IrNpSrO$_6$ (P$\bar{3}$1c, no. 163) by r²SCAN+U → magnetic moment 0.00 μB per atom
AlWO4 (Cmmm) by r²SCAN+U → electron effective mass 4.70 electron masses
Cs2LiCoO4 (Fddd) by r²SCAN+U → field gradient Vzz (Cs) 7.99 ×10²¹ V/m², field gradient's asymmetry (Cs) 0.66, quadrupole coupling size (Cs) 0.663 MHz, highest NQR line (Cs) 0.135 MHz, field gradient Vzz (Li) 0.121 ×10²¹ V/m², field gradient's asymmetry (Li) 0.69
Ir$_5$MnSc$_6$ (Cmmm, no. 65), 193Ir Mössbauer parameters by DFT-r2SCAN → mean isomer shift against Ir metal 1.27 mm/s
YGd$_3$O$_6$ (R$\bar{3}$, no. 148) by r²SCAN shifted to the HSE06 gap → refractive index at long wavelengths 1.94, electronic permittivity 3.75, refractive index at 589 nm 1.97, birefringence at long wavelengths 0.001, birefringence at 589 nm 0.001, Abbe number 42
C3H8O6P2Zn (P21/c) by r²SCAN+rVV10 shifted to the HSE06 gap → refractive index at 589 nm (along b) 1.61, refractive index at 589 nm (at 52° from c) 1.61, refractive index at 589 nm (at 27° from a) 1.62
InY$_5$ (P4/mmm, no. 123) by DFT-r2SCAN → reflectance (450 nm) 50 %, reflectance (550 nm) 46 %, reflectance (633 nm) 49 %, reflectance (650 nm) 50 %
RhPtO$_4$ (P2/m, no. 10) by DFT-r2SCAN → mean spins with what they induce (Rh) 0.99 μB
ThAuRbSe$_3$ (Cmcm, no. 63) by r²SCAN+rVV10 → electron density of states mass 0.35 m_e, effective density of conduction states at 300 K 5.1e+18 per cm³, distance to the next conduction band 0.26 eV, hole mass 0.85 m_e, hole density of states mass 1.7 m_e, effective density of valence states at 300 K 5.6e+19 per cm³
ordered Hf$_{0.5}$Ti$_{0.5}$Si$_2$ (Amm2, no. 38) by DFT-r2SCAN → quadrupole coupling size (Ti) 4.63 MHz, highest NQR line (Ti) 0.974 MHz
Pt$_8$YSb$_2$ (C2/m, no. 12) by DFT-r2SCAN → absorption of a small sphere in water (400 to 700 nm) 16 μm²/μm³, absorption of a small sphere in water (700 to 1350 nm) 4.2 μm²/μm³
RbGeCl$_5$ (Imm2, no. 44) by r²SCAN+rVV10 shifted to the HSE06 gap → refractive index at 589 nm (along a) 1.71, refractive index at 589 nm (along b) 1.64, refractive index at 589 nm (along c) 1.66
C$_6$H$_{10}$CdN$_4$O$_8$S$_2$ (P2$_1$/c, no. 14) by r²SCAN+rVV10 → electrons per atom (filled shells, N 2p) 3.4, band centre from the valence band top (filled shells, N 2p) -4.76 eV, electrons per atom (filled shells, H 1s) 0.5, band centre from the valence band top (filled shells, H 1s) -6.76 eV, electrons per atom (filled shells, S 3p) 1.5, band centre from the valence band top (filled shells, S 3p) -6.85 eV
ordered Ta$_{0.5}$Nb$_{2.5}$Ru (I4/mmm, no. 139) by DFT-r2SCAN → width of hyperbolic range 0.00 eV, mean interband ε2 from 800 to 2500 nm 57
Au$_5$Ag$_5$Pd$_2$ (C2/m, no. 12) by DFT-r2SCAN → nearest neighbours (Pd–Au) 2.82 Å, nearest neighbours (Pd–Ag) 2.83 Å, nearest neighbours (Au–Au) 2.84 Å, nearest neighbours (Ag–Au) 2.85 Å
Rb$_3$B$_6$O$_{10}$Cl (R3m, no. 160) by DFT-r2SCAN → computed band gap 6.04 eV
AlTi$_2$Si$_3$ (Amm2, no. 38) by DFT-r2SCAN → permittivity at 633 nm (ε1) 9.0, permittivity at 633 nm (ε2) 22
MgCuSi$_2$O$_6$ (C2/c, no. 15) by DFT-HSE06 → computed band gap 3.84 eV
AlCuNiZr (F$\bar{4}$3m, no. 216) by DFT-r2SCAN → volume 14.5 Å³ per atom
SnRuLa (C2/m, no. 12) by DFT-r2SCAN → nearest neighbours (La–Ru) 2.61 Å, nearest neighbours (Ru–Sn) 2.68 Å
Ga$_4$Au$_3$La (P4/mmm, no. 123) by DFT-r2SCAN → resistivity times mean free path along worst axis 22.8 ×10⁻¹⁶ Ω m²
SnPtPdY (F$\bar{4}$3m, no. 216) by DFT-r2SCAN → electrons per atom (filled shells, Y 4d) 2.1, band centre from the Fermi level (filled shells, Y 4d) -3.18 eV, electrons per atom (filled shells, Pd 4d) 9.4, band centre from the Fermi level (filled shells, Pd 4d) -3.14 eV, electrons per atom (filled shells, Pt 5d) 9.0, band centre from the Fermi level (filled shells, Pt 5d) -3.41 eV
AlZn$_4$Cu$_2$ (Cmmm, no. 65) by DFT-r2SCAN → unscreened plasma energy of free electrons 6.86 eV, least unscreened plasma energy over polarisations 6.42 eV, lowest plasmon 14.06 eV, plasmonic quality −ε1/ε2 at 633 nm 0.59, sunlight absorbed by an opaque piece 26 %, daylight through a 10 nm film 12 %
Rb3PaTe4 (Cmmm) by r²SCAN+rVV10 → electron density of states mass 13 m_e, effective density of conduction states at 300 K 1.2e+21 per cm³, distance to the next conduction band 0.00 eV, hole mass 1.1 m_e, hole density of states mass 1.0 m_e, effective density of valence states at 300 K 2.6e+19 per cm³